Calculations on perovskite CdSnO₃ with MS2 (remark: doubtful: it includes the strain energy of another functional's geometry) yield a formation enthalpy of -1.62 eV atom⁻¹.
With BEEF-vdW, we obtain for high-pressure cubic PdF₂ a formation enthalpy of -1.17 eV atom⁻¹. Experimentally, it has a formation enthalpy of -495 kJ/mol (cubic (fluorite-type)).
With SOGGA, we obtain for tin tungsten selenide (SnW₂Se₈) [P-3m1, #164] (remark: doubtful: it includes the strain energy of another functional's geometry) a formation enthalpy of 0.17 eV atom⁻¹.
With GGA-PBEsol, we obtain for SbGaH₆ [Fm-3m, #225] a formation enthalpy of 0.32 eV atom⁻¹.
Calculations on C₂H₄N₂Se₂ [P2₁/c, #14] with r²SCAN (remark: doubtful: it includes the strain energy of another functional's geometry) yield a formation enthalpy of 0.11 eV atom⁻¹.
Calculations on titanium niobium carbide (TiNb₄C₄) [I4/m, #87] with HSE (remark: doubtful: it includes the strain energy of another functional's geometry) yield a formation enthalpy of -0.80 eV atom⁻¹.
With PET-MAD-S 1.6 (machine-learned potential), we obtain for BiPTe [Pnma] a formation enthalpy of 0.03 eV atom⁻¹.
Calculations on the Y-Sc-Zn compound YScZn₆ [P4/mmm, #123] with WC yield a formation enthalpy of -0.25 eV atom⁻¹.
With PET-MAD-S 1.6 (machine-learned potential), we obtain for ordered Hf₀.₅Ti₁.₅Sn [P3m1, #156] a formation enthalpy of -0.35 eV atom⁻¹.
Calculations on magnesium yttrium sulfide (MgY₂S₃) [P-3m1, #164] with TM yield a formation enthalpy of -1.94 eV atom⁻¹.
With r²SCAN+rVV10, we obtain for ordered W₀.₂₅Mo₀.₇₅S₀.₅Se₁.₅ [P3m1, #156] a formation enthalpy of -0.78 eV atom⁻¹.
With r²SCAN, we obtain for cobalt gallium germanide (Co₄Ga₃Ge) [R-3m, #166] a formation enthalpy of -0.14 eV atom⁻¹.
Calculations on the Fe-Co-In compound Fe₄CoIn₂ [R-3m, #166] with DFT-LDA yield a formation enthalpy of 0.13 eV atom⁻¹.
With PET-OMat-S (machine-learned potential), we obtain for the Co-Au-Cu compound CoAu₄Cu₃ [P3m1, #156] a formation enthalpy of 0.10 eV atom⁻¹.
Calculations on the Ti-V compound TiV₅ [Cmmm, #65] with MACE-MPA-0 (machine-learned potential) yield a formation enthalpy of 0.04 eV atom⁻¹.
With r²SCAN+rVV10, we obtain for C₃H₃N₇S₃ [P-1, #2] a formation enthalpy of 0.28 eV atom⁻¹.